First-principles data

Q: What does DFT (r2SCAN) give for Zr3Fe [Immm]?
A: The resistivity times mean free path along worst axis is 19.4 ×10⁻¹⁶ Ω m².

Q: What does DFT (r2SCAN) give for Pd12PtSn3 [P4/mmm, tetragonal]?
A: The resistivity times mean free path along worst axis is 37.9 ×10⁻¹⁶ Ω m².

Task: estimate the DFT (r2SCAN) result for Hf2NiGeSi [C2/m].
Answer: resistivity times mean free path along worst axis 23.5 ×10⁻¹⁶ Ω m²

Task: estimate the r2SCAN+rVV10 result for La2GeBi [Cmcm, orthorhombic].
Answer: resistivity times mean free path along worst axis 63.3 ×10⁻¹⁶ Ω m²

Q: What does DFT (r2SCAN) give for Sr2Mg12Ag7 [P-6, hexagonal]?
A: The resistivity times mean free path along worst axis is 19.3 ×10⁻¹⁶ Ω m².

Q: What does DFT (r2SCAN) give for VCrGe [Pnma, orthorhombic]?
A: The resistivity times mean free path along worst axis is 48.1 ×10⁻¹⁶ Ω m² and the spin polarisation of current is -6 %.

Task: estimate the DFT (r2SCAN) result for ordered Hf0.5Ti2.5Zn2 [P4/mmm, tetragonal].
Answer: resistivity times mean free path along worst axis 103 ×10⁻¹⁶ Ω m²

Q: What does DFT (r2SCAN) give for In5Sn2Bi [Pbam, orthorhombic]?
A: The resistivity times mean free path along worst axis is 24.2 ×10⁻¹⁶ Ω m².